Computed values

DFT-r2SCAN gives HfO2 with a crystalline Ir3Ti metal gate, interfacial oxygen 4.5 nm⁻² (remark: a learned potential made the glass; this method failed its lab check) an effective work function of 4.867 eV.
r2SCAN+rVV10 with HSE06 band edges predicts that Bi2O2Se (112) deposited on Ba3P14 (011) has a valence band discontinuity ΔEv (positive if higher in the film) of 0.10 eV.
r2SCAN+rVV10 gives ZnSe (110) with an AgInS2 (110) overlayer a W_sep of 1.10 J/m², a shortest cross-interface distance d_min of 2.29 angstrom and a potential step due to the interface dipole of 0.13 eV.
r2SCAN+rVV10 predicts that P-3m1 Ta2C(0001) on F-43m NiMnSb(111) has a W_sep of 3.76 J/m², a shortest film–substrate distance of 2.46 angstrom and a work function of the film minus that of the substrate of 1.22 eV.
r2SCAN+rVV10 gives R-3m NiCl2(0001) on P-3m1 Nd2O2S(0001) a W_sep of 0.27 J/m², a shortest film–substrate distance of 3.23 angstrom and an interfacial dipole shift of -0.06 eV.
DFT-r2SCAN gives the LaB6/c-BN (001) contact a specific interface energy γi of 4.09 J/m².
DFT-r2SCAN gives boron replacing silicon at the interface between CoSi2(001) and Si(001), with half a layer of cobalt (at a coverage of 0.84 × 10¹⁴ atoms cm⁻²) (remark: another sort of site lies lower; the Fermi level reaches a band edge; an idealized interface; this method failed its lab check) a change in the conduction-band Schottky barrier with dopant segregation (doped − undoped) of 0.14 eV.
DFT-r2SCAN gives the ZrSi2/Ga2AsSb (110) contact a specific interface energy γi of 0.69 J/m².
r2SCAN with HSE06 band edges gives the YRh/Ga2AsSb (001) contact (remark: this method failed its lab check) an n-type Schottky barrier height of -0.17 eV and a p-type Schottky barrier height of 0.58 eV.
r2SCAN+rVV10 gives ThP (100) with a Co2FeAl (100) overlayer a W_sep of 3.83 J/m², a shortest film–substrate distance of 2.39 angstrom and a work function of the film minus that of the substrate of 1.34 eV.
r2SCAN with hybrid band edges predicts that Al0.8La0.2O1.5 in contact with Ge (remark: a learned potential made the glass; this method failed its lab check) has an electron tunneling barrier of 2.862 eV and a hole tunneling barrier of 3.245 eV.
DFT-r2SCAN predicts that Si(111)/IrSi(001) heterointerface with Sb atoms occupying Si sites (at a coverage of 1.3 × 10¹⁴ atoms cm⁻²) (remark: an idealized interface; this method failed its lab check) has a change in the conduction-band Schottky barrier with dopant segregation (doped − undoped) of -0.47 eV.
DFT-r2SCAN gives the Ir2Si/Si (100) contact, with Sb segregation a specific interface energy γi of 0.07 J/m².
DFT-r2SCAN predicts that Si(111)/IrSi(001) heterointerface with C atoms occupying Si sites (at a coverage of 1.3 × 10¹⁴ atoms cm⁻²) (remark: another sort of site lies lower; an idealized interface; this method failed its lab check) has a change in the conduction-band Schottky barrier with dopant segregation (doped − undoped) of 0.00 eV.
r2SCAN+rVV10 with HSE06 band edges predicts that Pnma YCuS2(100) on Fm-3m KCl(100) has a valence band discontinuity ΔEv (positive if higher in the film) of 2.45 eV and a conduction band discontinuity ΔEc (positive if higher in the film) of -1.49 eV.
r2SCAN+rVV10 gives monolayer MoSeS stacked on monolayer WSeTe an interlayer adhesion energy of 18.04 meV/Å^2, an interface spacing of 3.661 angstrom and a dipole-induced potential step at the interface of 0.172 eV.
r2SCAN with HSE06 band edges gives the Ta/AlGaSb2 (001) contact (remark: this method failed a lab check: a barrier's change between two contacts on one III–V crystal; this method failed a lab check: a barrier's change between two nitrides or other such compounds on Si or Ge) an n-type Schottky barrier height of 0.52 eV and a p-type Schottky barrier height of 0.33 eV.
DFT-r2SCAN gives HfSiO4 with a PdRu metal gate (remark: a learned potential made the glass; this method failed a lab check: effective work function on HfO₂) an effective work function of 4.824 eV.
r2SCAN+rVV10 predicts that PrOBr (001) with a Ta2GaC (0001) overlayer has a shortest film–substrate distance of 2.67 angstrom and an interfacial dipole shift of 1.24 eV.
r2SCAN+rVV10 gives CdSnAs2 (100) deposited on CdSnP2 (100), lattice match 2 (remark: not checked against measurements) a valence band discontinuity ΔEv (positive if higher in the film) of 0.29 eV and a conduction band discontinuity ΔEc (positive if higher in the film) of -0.54 eV.
r2SCAN+rVV10 with HSE06 band edges predicts that YOF (0001) deposited on Mg2Si (111) has a valence band discontinuity ΔEv (positive if higher in the film) of -5.27 eV and a conduction band discontinuity ΔEc (positive if higher in the film) of 0.85 eV.
r2SCAN+rVV10 gives the interface between Ni (001) and YVO4 (100) (zircon type) (remark: this method failed a lab check: a work of adhesion's change between two substrates) a W_sep of 1.15 J/m², a W_adh (upper limit 2 × metal surface energy) of 1.15 J/m² and an equilibrium wetting angle θeq of 127 degrees.
r2SCAN with HSE06 band edges gives crystalline Ru3Sc on amorphous Al2O3 with 7 O/nm² between them (remark: a learned potential made the glass; doubtful) a p-type Schottky barrier height of 3.923 eV.
r2SCAN+rVV10 gives CdF2 (110) with a LaSeF (10-10) overlayer a W_sep of 0.75 J/m², a shortest film–substrate distance of 2.12 angstrom and an interfacial dipole shift of 0.97 eV.
r2SCAN+rVV10 with HSE06 band edges predicts that F-43m YNiSb(110) on R-3m KNdTe2(10-14) (remark: 4f levels left out) has a valence band discontinuity ΔEv (positive if higher in the film) of 0.74 eV and a conduction band discontinuity ΔEc (positive if higher in the film) of -0.45 eV.
r2SCAN+rVV10 gives hexagonal BN (0001) with a W5Si3 (110) overlayer a shortest film–substrate distance of 3.42 angstrom and an interfacial dipole shift of 0.67 eV.
r2SCAN+rVV10 gives the interface between Bi (0001) and CaF2 (110) (fluorite type) (remark: this method failed a lab check: a work of adhesion's change between two substrates) a W_sep of 0.25 J/m², a W_adh (upper limit 2 × metal surface energy) of 0.25 J/m² and an equilibrium wetting angle θeq of 102 degrees.
r2SCAN+rVV10 predicts that Zn3Mo2O9 (001) with a NbAu2 (11-20) overlayer has a shortest film–substrate distance of 1.96 angstrom and an interfacial dipole shift of 0.45 eV.
r2SCAN+rVV10 gives InSe (0001) (P6_3/mmc) with an YGe (111) overlayer a shortest film–substrate distance of 2.92 angstrom and an interfacial dipole shift of -0.50 eV.
r2SCAN+rVV10 predicts that I4/m Ti5Se4(110) on I4/mmm In(110) has a W_sep of 1.01 J/m², a shortest film–substrate distance of 2.99 angstrom and a work function of the film minus that of the substrate of -0.57 eV.
r2SCAN+rVV10 gives Rb2S3 (110) with a NbC (100) overlayer (remark: this method failed a lab check: work of separation) a W_sep of 0.46 J/m².
r2SCAN+rVV10 gives SnO2 (100) with a Ta (110) overlayer (remark: this method failed a lab check: work of separation) a W_sep of 4.76 J/m².